Relaxed structures from a DFT study of Ti on Si's site next to a vacancy of C in SiC (P63mc)

They can include metastable forms and reference structures, such as a clean host or a free molecule. Learned potentials proposed many of the starting structures, and made any amorphous part.

A periodic cell (C199Si199Ti, charge +2), relaxed in r2SCAN:
399
Lattice="15.3893 0 0 -7.6947 13.3275 0 0 0 20.1545" pbc="T T T"
Si 9.233 0 -0.002
Si 12.311 0 -0.002
Si -1.539 2.666 -0.001
Si 1.54 2.666 -0.001
Si 4.615 2.666 -0.001
Si 7.694 2.666 -0.001
Si 10.772 2.665 -0.001
Si 0 5.331 -0.001
Si 3.078 5.332 -0.001
Si 6.155 5.331 -0.001
Si 1.539 7.996 -0.002
Si 4.616 7.996 -0.002
C 0 -0.001 1.891
C 6.155 -0.001 1.891
C 9.233 0 1.889
C 12.311 0 1.889
C -1.539 2.665 1.889
C 1.54 2.663 1.894
C 4.615 2.663 1.894
C 7.694 2.665 1.889
C 10.772 2.665 1.889
C -3.078 5.33 1.889
C 0 5.33 1.889
C 3.078 5.33 1.89
C 6.155 5.33 1.889
C 9.233 5.33 1.889
C -4.617 7.995 1.888
C -1.539 7.996 1.889
C 1.539 7.996 1.889
C 4.616 7.996 1.889
C 7.694 7.996 1.889
C -6.156 10.661 1.891
C -3.078 10.661 1.891
C 0 10.661 1.889
C 3.078 10.662 1.889
C 6.155 10.661 1.889
C -4.617 13.326 1.892
Si -0.002 1.777 2.517
Si 3.078 1.774 2.518
Si 6.157 1.777 2.517
Si 9.234 1.777 2.517
Si 12.311 1.777 2.517
Si -1.539 4.442 2.517
Si 1.539 4.443 2.517
Si 4.616 4.443 2.517
Si 7.694 4.442 2.517
Si 10.772 4.441 2.516
Si -3.077 7.105 2.514
Si 0.001 7.106 2.516
Si 3.078 7.107 2.517
Si 6.154 7.106 2.516
Si 9.232 7.105 2.514
Si -4.617 9.769 2.509
Si -1.537 9.771 2.512
Si 1.54 9.772 2.516
Si 4.615 9.772 2.516
Si 7.692 9.771 2.512
Si -6.157 12.439 2.513
Si -3.078 12.439 2.513
Si 0.001 12.438 2.515
Si 3.078 12.439 2.516
Si 6.154 12.438 2.515
C 0 1.776 4.416
C 3.078 1.769 4.432
C 6.155 1.776 4.416
C 9.233 1.776 4.415
C 12.311 1.776 4.415
C -1.538 4.441 4.415
C 1.54 4.441 4.416
C 4.615 4.441 4.416
C 7.693 4.441 4.415
C 10.772 4.441 4.414
C -3.077 7.105 4.413
C 0.001 7.106 4.414
C 3.078 7.107 4.415
C 6.154 7.106 4.414
C 9.232 7.105 4.413
C -4.617 9.768 4.414
C -1.537 9.77 4.416
C 1.539 9.773 4.415
C 4.616 9.773 4.415
C 7.692 9.77 4.416
C -6.156 12.436 4.424
C -3.079 12.436 4.424
C 0 12.438 4.415
C 3.078 12.438 4.414
C 6.155 12.438 4.415
Si 6.162 0.002 5.03
Si 9.235 0.001 5.034
Si 12.309 0.001 5.034
Si 15.382 0.002 5.03
Si 1.534 2.668 5.035
Si 4.621 2.668 5.035
Si 7.696 2.666 5.035
Si 10.772 2.665 5.035
Si 13.848 2.666 5.035
Si 0 5.329 5.034
Si 3.078 5.331 5.036
Si 6.155 5.329 5.034
Si 9.233 5.327 5.034
Si 12.311 5.327 5.034
Si -1.537 7.989 5.031
Si 1.54 7.995 5.034
Si 4.615 7.995 5.034
Si 7.692 7.989 5.031
Si 10.772 7.985 5.027
Si -3.075 10.653 5.01
Si 0.004 10.662 5.031
Si 3.078 10.662 5.034
Si 6.151 10.662 5.031
Si 9.23 10.653 5.01
Si -4.617 13.319 5.024
C 9.234 0 6.926
C 12.31 0 6.926
C -1.538 2.665 6.929
C 1.54 2.669 6.927
C 4.615 2.669 6.927
C 7.693 2.665 6.929
C 10.772 2.665 6.927
C -3.077 5.328 6.926
C 0.001 5.331 6.927
C 3.078 5.332 6.928
C 6.154 5.331 6.927
C 9.232 5.328 6.926
C -1.536 7.992 6.925
C 1.539 7.997 6.927
C 4.616 7.997 6.927
C 7.691 7.992 6.925
C 10.772 7.989 6.924
C -3.069 10.647 6.933
C 9.224 10.647 6.933
C 0 10.661 6.927
C 3.078 10.662 6.927
C 6.156 10.661 6.927
C -1.535 13.326 6.926
C 7.69 13.326 6.926
C -4.617 13.316 6.999
Si -4.617 11.507 7.431
Si -3.074 8.859 7.543
Si 9.23 8.859 7.543
Si -1.527 11.555 7.542
Si 7.682 11.555 7.542
Si 1.508 0.909 7.557
Si 4.647 0.909 7.557
Si 7.703 0.892 7.557
Si 10.772 0.89 7.556
Si 13.841 0.892 7.557
Si -0.004 3.559 7.559
Si 3.078 3.561 7.559
Si 6.159 3.559 7.559
Si 9.234 3.552 7.557
Si 12.31 3.552 7.557
Si -1.538 6.213 7.554
Si 1.539 6.221 7.557
Si 4.616 6.221 7.557
Si 7.693 6.213 7.554
Si 10.772 6.207 7.554
Si 0.003 8.882 7.553
Si 3.078 8.885 7.556
Si 6.152 8.882 7.553
Si 1.542 11.553 7.552
Si 4.613 11.553 7.552
C 1.485 0.932 9.44
C 4.67 0.932 9.44
C -3.089 8.876 9.441
C 9.244 8.876 9.441
C -1.557 11.565 9.444
C 7.713 11.565 9.444
C 7.703 0.892 9.454
C 10.772 0.891 9.453
C 13.842 0.892 9.454
C -0.005 3.566 9.455
C 3.078 3.564 9.454
C 6.16 3.566 9.455
C 9.234 3.555 9.453
C 12.311 3.555 9.453
C -1.544 6.222 9.451
C 1.537 6.225 9.454
C 4.618 6.225 9.454
C 7.699 6.222 9.451
C 10.772 6.215 9.452
C -0.004 8.888 9.452
C 3.078 8.888 9.453
C 6.159 8.888 9.452
C 1.535 11.555 9.451
C 4.62 11.555 9.451
Ti -4.617 13.169 9.938
Si 6.175 0.018 10.095
Si 9.239 0.005 10.083
Si 12.305 0.005 10.083
Si 15.369 0.018 10.095
Si -1.542 2.673 10.081
Si 1.538 2.695 10.088
Si 4.618 2.695 10.088
Si 7.697 2.673 10.081
Si 10.772 2.667 10.08
Si 0 5.339 10.081
Si 3.078 5.342 10.08
Si 6.155 5.339 10.081
Si 9.233 5.327 10.08
Si 12.311 5.327 10.08
Si -1.524 7.983 10.083
Si 1.543 7.997 10.08
Si 4.613 7.997 10.08
Si 7.679 7.984 10.083
Si 10.772 7.973 10.087
Si -2.988 10.587 10.105
Si 9.144 10.587 10.105
Si 0.016 10.651 10.087
Si 3.078 10.658 10.082
Si 6.139 10.651 10.087
C 3.078 0 11.966
C 6.16 0.005 11.97
C 9.235 0.002 11.968
C 12.31 0.002 11.968
C 15.385 0.005 11.97
C -1.54 2.668 11.967
C 1.536 2.672 11.967
C 4.619 2.672 11.967
C 7.695 2.668 11.967
C 10.772 2.667 11.967
C -3.078 5.332 11.966
C -0.001 5.335 11.968
C 3.078 5.336 11.967
C 6.157 5.335 11.968
C 9.233 5.332 11.966
C -1.541 7.998 11.964
C 1.538 8 11.966
C 4.617 8 11.966
C 7.696 7.998 11.964
C 10.772 7.994 11.965
C -6.14 10.67 11.957
C -3.094 10.67 11.957
C -0.002 10.666 11.965
C 3.078 10.665 11.967
C 6.157 10.666 11.965
Si -0.004 1.787 12.604
Si 3.078 1.788 12.588
Si 6.159 1.787 12.604
Si 9.235 1.781 12.602
Si 12.31 1.781 12.602
Si -1.539 4.445 12.602
Si 7.694 4.444 12.602
Si 10.772 4.442 12.601
Si 1.539 4.451 12.603
Si 4.617 4.451 12.603
Si -3.077 7.102 12.603
Si 0.004 7.108 12.603
Si 3.078 7.111 12.602
Si 6.151 7.108 12.603
Si 9.232 7.102 12.603
Si -4.617 9.759 12.607
Si -1.523 9.765 12.603
Si 1.543 9.773 12.603
Si 4.612 9.773 12.603
Si 7.678 9.765 12.603
Si 0.006 12.445 12.605
Si 3.078 12.442 12.603
Si 6.149 12.445 12.605
Si -6.161 12.456 12.6
Si -3.073 12.456 12.6
C 0 1.78 14.493
C 3.078 1.78 14.486
C 6.155 1.78 14.493
C 9.233 1.779 14.494
C 12.311 1.779 14.494
C -1.539 4.444 14.494
C 1.539 4.446 14.494
C 4.616 4.446 14.494
C 7.694 4.444 14.494
C 10.772 4.444 14.493
C -3.079 7.109 14.492
C -0.001 7.111 14.493
C 3.078 7.111 14.493
C 6.156 7.111 14.493
C 9.234 7.109 14.492
C -4.617 9.775 14.489
C -1.543 9.777 14.488
C 1.538 9.776 14.493
C 4.617 9.776 14.493
C 7.698 9.777 14.488
C -6.158 12.44 14.488
C -3.077 12.44 14.488
C 0.001 12.442 14.494
C 3.078 12.441 14.494
C 6.155 12.442 14.494
Si -0.003 0.004 15.119
Si 3.078 0.005 15.114
Si 6.158 0.004 15.119
Si 9.235 0.004 15.12
Si 12.309 0.004 15.12
Si -1.54 2.668 15.12
Si 1.539 2.669 15.117
Si 4.616 2.669 15.117
Si 7.695 2.668 15.12
Si 10.772 2.667 15.12
Si -3.078 5.33 15.12
Si -0.001 5.332 15.12
Si 3.078 5.334 15.12
Si 6.156 5.332 15.12
Si 9.234 5.33 15.12
Si -4.617 7.994 15.12
Si -1.54 7.995 15.119
Si 1.539 7.998 15.12
Si 4.616 7.998 15.12
Si 7.695 7.995 15.119
Si -6.155 10.665 15.119
Si -3.079 10.665 15.119
Si 0.002 10.666 15.119
Si 3.078 10.665 15.12
Si 6.153 10.666 15.119
C 0 0.001 17.005
C 3.078 0.001 17.001
C 6.155 0.001 17.005
C 9.233 0.001 17.006
C 12.311 0.001 17.006
C -1.539 2.667 17.006
C 1.539 2.667 17.004
C 4.616 2.667 17.004
C 7.694 2.667 17.006
C 10.772 2.667 17.006
C -3.078 5.332 17.006
C 0 5.332 17.006
C 3.078 5.333 17.006
C 6.155 5.332 17.006
C 9.233 5.332 17.006
C -4.617 7.998 17.005
C -1.54 7.999 17.004
C 1.539 7.998 17.006
C 4.617 7.998 17.006
C 7.695 7.999 17.004
C -6.155 10.664 17.003
C -3.079 10.663 17.003
C -0.002 10.663 17.004
C 3.078 10.663 17.005
C 6.157 10.663 17.004
Si 1.539 0.891 17.635
Si 4.616 0.891 17.635
Si 7.695 0.89 17.637
Si 10.772 0.89 17.637
Si 13.85 0.89 17.637
Si 0 3.555 17.637
Si 3.078 3.556 17.637
Si 6.155 3.555 17.637
Si 9.233 3.555 17.637
Si 12.311 3.555 17.637
Si -1.539 6.22 17.636
Si 1.539 6.221 17.637
Si 4.616 6.221 17.637
Si 7.694 6.22 17.636
Si 10.772 6.219 17.636
Si -3.078 8.886 17.636
Si 0 8.886 17.636
Si 3.078 8.886 17.637
Si 6.155 8.886 17.636
Si 9.233 8.886 17.636
Si -4.617 11.553 17.635
Si -1.539 11.552 17.636
Si 1.539 11.552 17.636
Si 4.616 11.552 17.636
Si 7.694 11.552 17.636
C 1.539 0.888 19.532
C 4.616 0.888 19.532
C 7.694 0.888 19.532
C 10.772 0.889 19.532
C 13.851 0.888 19.532
C 0.001 3.554 19.532
C 3.078 3.554 19.532
C 6.154 3.554 19.533
C 9.233 3.554 19.532
C 12.311 3.554 19.532
C -1.539 6.22 19.531
C 1.539 6.22 19.532
C 4.616 6.22 19.532
C 7.694 6.22 19.531
C 10.772 6.22 19.531
C -3.078 8.886 19.531
C 0 8.885 19.531
C 3.078 8.885 19.531
C 6.155 8.885 19.531
C 9.233 8.886 19.531
C -4.617 11.551 19.531
C -1.54 11.551 19.531
C 1.538 11.55 19.531
C 4.617 11.55 19.531
C 7.695 11.551 19.531
Si 0 0 20.152
Si 3.077 0.001 20.151
Si 6.155 0 20.152
Si -3.078 5.331 20.152
Si 9.233 5.331 20.152
Si -4.617 7.995 20.151
Si -1.538 7.996 20.152
Si 7.694 7.996 20.152
Si -6.157 10.662 20.151
Si -3.078 10.662 20.151
Si 0 10.662 20.152
Si 3.078 10.662 20.152
Si 6.155 10.662 20.152

A periodic cell (C199Si199Ti, charge +1, net moment 1 μB), relaxed in r2SCAN:
399
Lattice="15.3893 0 0 -7.6947 13.3275 0 0 0 20.1545" pbc="T T T"
Si -0.001 0.001 -0.001
Si 12.31 0 -0.001
Si -1.54 2.666 -0.001
Si 1.538 2.666 -0.001
Si 4.617 2.666 -0.001
Si 7.695 2.666 -0.001
Si 10.772 2.666 -0.001
Si 3.078 5.331 -0.001
Si 6.155 5.331 0
Si 9.234 5.331 -0.001
Si 4.616 7.997 -0.001
Si 7.694 7.996 -0.001
Si 6.155 10.662 -0.001
C 0 0 1.889
C 3.079 -0.001 1.89
C 6.156 -0.001 1.89
C 9.234 0 1.888
C 12.312 0 1.889
C -1.539 2.665 1.889
C 1.54 2.665 1.89
C 4.617 2.665 1.889
C 7.695 2.665 1.889
C 10.773 2.665 1.889
C -3.077 5.331 1.888
C 0.001 5.33 1.888
C 3.079 5.33 1.89
C 6.156 5.331 1.89
C 9.234 5.331 1.889
C -4.616 7.996 1.89
C -1.537 7.995 1.888
C 1.541 7.995 1.888
C 4.618 7.996 1.89
C 7.695 7.996 1.889
C -6.154 10.662 1.89
C -3.076 10.661 1.889
C 0.002 10.661 1.888
C 3.079 10.662 1.888
C 6.157 10.662 1.89
Si 0 1.778 2.517
Si 3.079 1.777 2.516
Si 6.157 1.778 2.516
Si 9.235 1.777 2.517
Si 12.312 1.777 2.518
Si -1.538 4.442 2.517
Si 1.54 4.442 2.518
Si 4.618 4.442 2.519
Si 7.696 4.442 2.518
Si 10.773 4.442 2.517
Si -3.076 7.106 2.516
Si 0.003 7.106 2.515
Si 3.08 7.107 2.518
Si 6.157 7.107 2.519
Si 9.234 7.107 2.516
Si -4.615 9.773 2.514
Si -1.536 9.772 2.513
Si 1.542 9.772 2.515
Si 4.618 9.773 2.518
Si 7.695 9.773 2.516
Si -6.157 12.44 2.513
Si -3.076 12.438 2.514
Si 0.002 12.438 2.516
Si 3.079 12.438 2.517
Si 6.155 12.439 2.517
C 0.001 1.777 4.415
C 3.08 1.776 4.416
C 6.157 1.777 4.413
C 9.235 1.776 4.415
C 12.312 1.777 4.415
C -1.537 4.442 4.415
C 1.542 4.44 4.415
C 4.619 4.44 4.417
C 7.696 4.442 4.415
C 10.774 4.442 4.415
C -3.075 7.107 4.413
C 0.005 7.105 4.412
C 3.082 7.106 4.415
C 6.159 7.107 4.417
C 9.234 7.107 4.413
C -4.613 9.773 4.419
C -1.533 9.77 4.415
C 1.544 9.771 4.412
C 4.62 9.772 4.415
C 7.697 9.773 4.416
C -6.156 12.439 4.414
C -3.076 12.436 4.419
C 0.002 12.437 4.413
C 3.079 12.438 4.415
C 6.156 12.439 4.415
Si 3.077 -0.001 5.021
Si 6.162 0.002 5.029
Si 9.236 0 5.036
Si 12.311 0 5.036
Si 15.386 0.002 5.032
Si -1.539 2.666 5.036
Si 1.539 2.665 5.035
Si 4.62 2.664 5.036
Si 7.697 2.665 5.035
Si 10.773 2.665 5.037
Si -3.076 5.329 5.036
Si 0.003 5.328 5.036
Si 3.081 5.329 5.037
Si 6.159 5.329 5.037
Si 9.235 5.329 5.035
Si -1.532 7.99 5.03
Si 1.544 7.994 5.035
Si 4.62 7.995 5.037
Si 7.698 7.994 5.036
Si 10.773 7.99 5.029
Si -6.155 10.663 5.021
Si -3.07 10.657 5.023
Si 0.009 10.66 5.03
Si 3.082 10.661 5.036
Si 6.156 10.662 5.035
C -0.002 0.001 6.927
C 3.075 0.003 6.929
C 6.159 0.004 6.919
C 12.312 0 6.927
C -1.538 2.665 6.927
C 1.541 2.662 6.928
C 4.618 2.659 6.931
C 7.696 2.666 6.926
C 10.773 2.665 6.928
C -3.076 5.331 6.928
C 0.005 5.326 6.926
C 3.082 5.327 6.929
C 6.159 5.329 6.93
C 9.234 5.33 6.926
C -1.526 7.987 6.919
C 1.545 7.993 6.926
C 4.622 7.995 6.929
C 7.701 7.999 6.931
C 10.77 7.992 6.919
C -3.055 10.649 6.95
C 0.015 10.656 6.919
C 3.084 10.66 6.926
C 6.16 10.662 6.928
C 9.23 10.663 6.929
C 1.54 13.326 6.928
Si -3.068 8.842 7.544
Si -4.613 11.549 7.479
Si -1.497 11.564 7.544
Si 1.531 0.89 7.551
Si 4.621 0.883 7.55
Si 7.7 0.892 7.558
Si 10.773 0.889 7.558
Si 13.845 0.891 7.557
Si 0 3.552 7.557
Si 3.079 3.552 7.557
Si 6.158 3.552 7.556
Si 9.235 3.553 7.558
Si 12.311 3.554 7.558
Si -1.532 6.211 7.558
Si 1.543 6.216 7.557
Si 4.62 6.218 7.558
Si 7.698 6.219 7.556
Si 10.772 6.213 7.558
Si 0.009 8.88 7.555
Si 3.083 8.883 7.557
Si 6.159 8.885 7.557
Si 9.241 8.884 7.55
Si 1.55 11.549 7.558
Si 4.619 11.551 7.557
Si 7.689 11.557 7.551
C -3.074 8.8 9.42
C 0.008 8.881 9.449
C -1.463 11.59 9.42
C 4.603 0.842 9.453
C 1.526 0.877 9.45
C 7.699 0.899 9.454
C 10.771 0.89 9.453
C 13.844 0.892 9.454
C 0.001 3.547 9.453
C 3.077 3.546 9.455
C 6.152 3.544 9.454
C 9.233 3.555 9.454
C 12.31 3.555 9.453
C -1.53 6.209 9.453
C 1.543 6.215 9.453
C 4.619 6.219 9.454
C 7.701 6.228 9.454
C 10.766 6.211 9.454
C 3.084 8.884 9.453
C 6.162 8.89 9.455
C 9.267 8.921 9.453
C 1.553 11.548 9.453
C 4.624 11.553 9.453
C 7.698 11.568 9.45
Ti -3.254 10.764 9.811
Si 3.036 0.045 10.133
Si 6.176 0.002 10.09
Si 12.306 0.003 10.08
Si 15.368 0.012 10.089
Si 1.536 2.673 10.085
Si 4.606 2.665 10.089
Si 7.699 2.668 10.083
Si 10.771 2.666 10.079
Si 13.846 2.669 10.08
Si -3.075 5.33 10.078
Si 0.005 5.327 10.08
Si 3.079 5.331 10.08
Si 6.152 5.333 10.082
Si 9.234 5.326 10.083
Si -1.525 7.989 10.078
Si 1.545 7.993 10.077
Si 4.617 7.995 10.08
Si 7.69 8.006 10.089
Si 10.782 7.978 10.09
Si 0.013 10.654 10.078
Si 3.084 10.66 10.08
Si 6.148 10.66 10.085
Si 9.173 10.676 10.133
Si 1.541 13.326 10.078
C -3.105 10.678 11.939
C 3.062 0.004 11.989
C 6.152 0.002 11.969
C 9.231 0.001 11.966
C 12.307 0.002 11.967
C 15.381 0.005 11.972
C 1.535 2.668 11.969
C 4.613 2.662 11.969
C 7.692 2.667 11.969
C 10.77 2.667 11.967
C 13.847 2.669 11.967
C -3.08 5.333 11.966
C -0.002 5.333 11.967
C 3.077 5.331 11.967
C 6.155 5.331 11.967
C 9.231 5.332 11.969
C -1.543 7.999 11.96
C 1.538 7.997 11.964
C 4.617 7.997 11.967
C 7.696 8.001 11.969
C 10.769 7.999 11.969
C -0.005 10.665 11.96
C 3.075 10.662 11.967
C 6.152 10.665 11.969
C 9.222 10.674 11.989
Si -0.008 1.784 12.605
Si 3.072 1.794 12.612
Si 6.156 1.777 12.603
Si 9.232 1.778 12.6
Si 12.307 1.78 12.6
Si -1.542 4.446 12.599
Si 1.535 4.449 12.602
Si 4.615 4.446 12.601
Si 7.694 4.443 12.602
Si 10.771 4.444 12.6
Si -3.078 7.11 12.598
Si -0.003 7.113 12.596
Si 3.076 7.109 12.599
Si 6.152 7.108 12.601
Si 9.234 7.107 12.603
Si -4.608 9.782 12.592
Si -1.563 9.788 12.564
Si 1.533 9.774 12.596
Si 4.61 9.774 12.602
Si 7.677 9.77 12.612
Si -6.173 12.449 12.623
Si -3.081 12.427 12.592
Si -0.002 12.439 12.598
Si 3.073 12.44 12.599
Si 6.146 12.443 12.605
C -0.003 1.779 14.496
C 3.075 1.781 14.499
C 6.154 1.779 14.495
C 9.232 1.778 14.493
C 12.309 1.778 14.494
C -1.541 4.445 14.493
C 1.537 4.445 14.494
C 4.615 4.443 14.493
C 7.693 4.443 14.494
C 10.771 4.444 14.493
C -3.08 7.11 14.491
C -0.003 7.111 14.49
C 3.076 7.109 14.492
C 6.154 7.109 14.493
C 9.231 7.109 14.495
C -4.623 9.774 14.491
C -1.546 9.777 14.476
C 1.535 9.775 14.49
C 4.614 9.775 14.494
C 7.69 9.774 14.499
C -6.161 12.442 14.504
C -3.082 12.444 14.491
C -0.003 12.44 14.491
C 3.075 12.44 14.493
C 6.152 12.441 14.496
Si 3.078 0.002 15.121
Si 6.153 0.001 15.116
Si 9.23 0.001 15.117
Si 12.307 0.002 15.119
Si 15.383 0.004 15.124
Si 1.534 2.67 15.121
Si 4.617 2.668 15.121
Si 7.694 2.666 15.118
Si 10.77 2.667 15.118
Si 13.846 2.669 15.119
Si -3.08 5.333 15.117
Si -0.003 5.335 15.117
Si 3.076 5.333 15.118
Si 6.155 5.332 15.119
Si 9.232 5.331 15.118
Si -4.619 7.998 15.116
Si -1.542 8.003 15.109
Si 1.536 7.998 15.115
Si 4.614 7.997 15.118
Si 7.693 7.995 15.121
Si -3.08 10.664 15.11
Si -0.007 10.662 15.109
Si 3.073 10.663 15.117
Si 6.15 10.664 15.121
Si 9.232 10.661 15.121
C 3.076 0.001 17.007
C 6.154 0.001 17.005
C 9.232 0.001 17.005
C 12.309 0.001 17.006
C 15.386 0.002 17.009
C -1.541 2.667 17.006
C 1.537 2.667 17.008
C 4.616 2.666 17.007
C 7.693 2.666 17.006
C 10.771 2.666 17.006
C -3.079 5.333 17.005
C -0.002 5.333 17.005
C 3.077 5.332 17.005
C 6.154 5.332 17.006
C 9.232 5.332 17.006
C -4.618 7.998 17.005
C -1.541 7.999 17
C 1.538 7.997 17.004
C 4.616 7.997 17.005
C 7.693 7.997 17.007
C -6.158 10.663 17.007
C -3.08 10.663 17.001
C -0.003 10.662 17
C 3.076 10.663 17.005
C 6.154 10.663 17.008
Si 1.537 0.89 17.638
Si 4.616 0.889 17.637
Si 7.693 0.889 17.636
Si 10.77 0.889 17.636
Si 13.847 0.89 17.638
Si -0.002 3.556 17.637
Si 3.077 3.555 17.637
Si 6.155 3.555 17.637
Si 9.233 3.555 17.636
Si 12.31 3.556 17.636
Si -1.54 6.222 17.633
Si 1.538 6.221 17.635
Si 4.616 6.22 17.636
Si 7.694 6.22 17.637
Si 10.772 6.221 17.636
Si -3.079 8.887 17.633
Si -0.002 8.886 17.632
Si 3.076 8.886 17.635
Si 6.154 8.885 17.637
Si 9.233 8.885 17.637
Si -4.617 11.551 17.635
Si -1.541 11.55 17.633
Si 1.536 11.551 17.633
Si 4.614 11.552 17.637
Si 7.693 11.551 17.638
C 1.539 0.889 19.533
C 4.617 0.889 19.532
C 7.694 0.889 19.531
C 10.772 0.889 19.531
C 13.849 0.889 19.532
C -0.001 3.554 19.532
C 3.077 3.554 19.532
C 6.155 3.554 19.532
C 9.233 3.554 19.531
C 12.311 3.555 19.531
C -1.539 6.22 19.53
C 1.539 6.22 19.531
C 4.617 6.22 19.532
C 7.694 6.22 19.532
C 10.772 6.22 19.531
C -3.078 8.885 19.53
C 0 8.885 19.529
C 3.078 8.885 19.531
C 6.155 8.885 19.532
C 9.233 8.885 19.532
C -4.617 11.551 19.531
C -1.539 11.55 19.53
C 1.538 11.55 19.53
C 4.616 11.551 19.532
C 7.694 11.551 19.533
Si 3.078 0 20.152
Si 6.156 0 20.152
Si 9.233 0 20.152
Si -3.078 5.331 20.152
Si 0 5.331 20.152
Si -4.616 7.997 20.152
Si -1.538 7.997 20.151
Si 1.539 7.996 20.152
Si -6.156 10.662 20.152
Si -3.077 10.662 20.151
Si 0 10.662 20.151
Si 3.077 10.662 20.152
